{"formula": "strontium gold oxide (Sr4AuO6)", "sg": "R-3c, rhombohedral", "xc": "r2SCAN", "volume [Å³ per atom]": 15.2}
{"formula": "MgGaAlTe4", "sg": "I-4", "xc": "r²SCAN+rVV10", "volume [Å³ per atom]": 32.1}
{"formula": "Mg5In2Ga2 intermetallic", "sg": "Cmce, orthorhombic", "xc": "r2SCAN", "volume [Å³ per atom]": 21.9}
{"formula": "C9H21CuIN3", "sg": "P-1", "xc": "r²SCAN+rVV10", "volume [Å³ per atom]": 9.1}